Calculated properties

When the La$_4$As$_2$TeS(110) surface in Imma, #74 (12.2 Å slab) is calculated with HISS, the calculated electronic band gap is 0.00 eV.